Calculated properties

Tm₂Au₂In in #127 by HSEsol -> density of states within about 0.2 eV of the Fermi level 0.524 states/eV per atom, spin polarisation near the Fermi level -6.39 %, largest spin moment on one atom 2.007 μB
(11-20) LaZnSi surface in #194, film 8.3 angstroms in thickness by HSE06 hybrid DFT -> density of states within about 0.2 eV of the Fermi level 0.514 states/eV per atom
(100) TiPd₃ surface in #139, film 9.7 angstroms in thickness by r2SCAN+rVV10 -> density of states within about 0.2 eV of the Fermi level 0.584 states/eV per atom
Mg₃PdZn in #12 by HSEsol -> density of states within about 0.2 eV of the Fermi level 0.248 states/eV per atom
Au₂GeSb in #166 by r2SCAN+SOC -> density of states within about 0.2 eV of the Fermi level 0.411 states/eV per atom, mean Fermi velocity 10.21 10⁵ m/s
CaPt2GaSi in P4/nmm, (100) surface, 8.3 Å film by rev-vdW-DF2 -> density of states within about 0.2 eV of the Fermi level 0.512 states/eV per atom
ordered LaTe₀.₇₅S₀.₂₅ in #166 by DFT (PBEsol) -> density of states within about 0.2 eV of the Fermi level 0.621 states/eV per atom, shear modulus (Hill average) 28.81 GPa, Young's modulus (Hill average) 75.56 GPa, elastic constant C11 103.2 GPa, elastic constant C12 36.92 GPa, elastic constant C13 58.48 GPa
(11-20) RuIrNi₂Al₄ surface in #166, film 10.4 angstroms in thickness by DFT-LDA (remark: doubtful) -> density of states within about 0.2 eV of the Fermi level 0.446 states/eV per atom
BaSnBi₂, (001)-oriented slab, ≈9-Å-thick layer with the outermost Bi substituted by As, indices in the ordered crystal's lattice basis by HSE06 hybrid DFT (remark: doubtful: the cells may differ in a second way, such as a distortion that only some of them made, so their differences needn't come from the stated change) -> density of states within about 0.2 eV of the Fermi level 0.487 states/eV per atom
(110) Ir₂O₂F₃ surface in #15, film 8.7 angstroms in thickness by r2SCAN+D3(BJ) -> density of states within about 0.2 eV of the Fermi level 0.573 states/eV per atom
IrRhZnSn, (110) film, about 9 Å thick, with Pt for the outermost Ir by DFT (PBEsol) -> density of states within about 0.2 eV of the Fermi level 0.315 states/eV per atom
Ir₃Sn₄, (10-11)-oriented slab, around 7 angstroms thick, outermost tin swapped out for germanium by r2SCAN meta-GGA (remark: doubtful) -> density of states within about 0.2 eV of the Fermi level 0.447 states/eV per atom
(100) YCoGe₂ surface in #63, film 8.2 angstroms in thickness by DFT-LDA -> density of states within about 0.2 eV of the Fermi level 0.721 states/eV per atom
Pt4Ag, (101) film, about 10 Å thick ({531} on the underlying cubic axes), with Ni for the outermost Pt by r2SCAN meta-GGA -> density of states within about 0.2 eV of the Fermi level 0.865 states/eV per atom, spin polarisation near the Fermi level -5.56 %, largest spin moment on one atom 1.128 μB
(100) Co₃Si surface in #139, film 5.3 angstroms in thickness by HSE06 hybrid DFT -> density of states within about 0.2 eV of the Fermi level 0.230 states/eV per atom, spin polarisation near the Fermi level 66.49 %, largest spin moment on one atom 1.804 μB
(010) YbH₂O₂Cl surface in #11, film 5.3 angstroms in thickness by r2SCAN meta-GGA (remark: doubtful: the average over energy may be far from the value at the Fermi level itself, and can even change the other way) -> density of states within about 0.2 eV of the Fermi level 2.092 states/eV per atom